Calculated properties

* amorphous In-Zn oxide (In:Zn = 1:3), O atom (of a hydroxyl; neighbours Zn at 2.06 Å (which has 4 O), Zn at 2.07 Å (4 O), Zn at 2.12 Å (4 O); H at 0.972 Å; 0.97 Å from the defect) at interstitial H (charge +1; as a hydroxyl; nearest metals Zn at 2.3 Å, Zn at 2.4 Å, Zn at 2.5 Å, Zn at 2.8 Å and In at 3.3 Å): r2SCAN ΔSCF (remark: a learned potential made the glass; includes a lasting rearrangement of the glass; without the cell's charged background, about 0.2 eV higher per unit of positive charge) ΔE_B(O 1s) with respect to the pristine-film O average 1.38 eV
* interstitial H near the interface of Al2O3 on In0.5Ga0.5As(110), 0.1 Å into the In0.5Ga0.5As from interface 2, the lower (110) face of In0.5Ga0.5As against Al2O3, bonded to 1 As at charge +1, bonded to 1 Ga at charge -1: HISS (remark: one site in one model; a metastable level in HSE06; the same calculation in HSE06 missed its lab check) (0/-1) charge transition level above the VBM of In0.5Ga0.5As 0.27 eV
* wurtzite CdS, space group P6₃mc (No. 186), doped with In at 2.78% of the Cd sites (5.5×10^20 cm^-3), periodic array of neutral dopants, at the undoped r2SCAN+rVV10 lattice, no spin-orbit coupling: HSE06 on r2SCAN geometries (remark: this method missed its lab check) E_F − E_V 3.027 eV, increase in the optical absorption threshold energy 0.964 eV, optical m* for n-type carriers 0.365 m_0, bare plasma frequency ω_p 1.45 eV
* HfZrO4 (Pc), Sc on Hf's site, net spin 1 μB at charge 0 and 0 μB at charge -1: DD-r2SCAN (remark: the same atoms are lower as another defect; from an extrapolated curve; such values missed their lab check) Franck–Condon relaxation energy in charge state 0 after a vertical transition from charge state -1 1.20 eV, Huang-Rhys parameter for charge state 0, from the relaxed geometry of charge state -1 32
* Al-on-Si substitution at the tetragonal-MoSi2(110)/Ru(0001) coincidence interface, one solute atom per 1.24 nm², matched at 7:19 surface cells, rotated by 4.2°, Ru strained by 1.6% and 1.3%: r2SCAN (remark: this method missed its lab check; an idealized interface, with no sites tried inside the Ru; the conductor would break within itself first) solute-induced change in the work of separation per solute atom in the Rice-Wang model, solute on the MoSi2 side after fracture (negative = embrittling) -0.17 eV, change in Griffith work of interfacial separation due to the solute, per unit area, solute on the MoSi2 free surface after cleavage -0.02 J/m²
* sapphire (Al2O3), Ca-for-Al substitution (Ca_{Al}), charge +1, spin 1, about C1 symmetry, nucleus: O with 3 Al at 1.87 to 1.96 Å, 1 O at 2.13 Å and 1 Ca at 2.16 Å, 2.13 Å from the atom with the most spin: r2SCAN on HSE06 geometries (remark: in a test radical the isotropic part was over 25% off the all-electron value) isotropic ¹⁷O hyperfine constant A_iso -41.1 MHz, axial component of the ¹⁷O hyperfine tensor, (A∥ − A_iso)/2 -36.0 MHz
* rocksalt-structured ZnO with 25% of its cation sites taken by Li and 25% by Y, stress-free, one quasi-random Zn24Li12Y12O48 cell: HSE06 on r2SCAN+rVV10 geometries (remark: this method missed its lab check) calculated energy band gap (counting any defect levels) 3.98 eV
* first intermediate in the aqueous cleavage of the Si-C bond of Si(OH)2F-CH2SiH3 (a cluster model of SiC or SiCO) by NH2O⁻, 3 further explicit waters, etchant at 1 mol/L, associative path; at this point: adduct: B3LYP-D4/C-PCM internuclear distance of the scissile Si–C bond to the leaving group 1.883 angstrom